DFT results

* Nb5As4 [I4/m, #87], (210) surface plane: DFT-r2SCAN WF 3.95 eV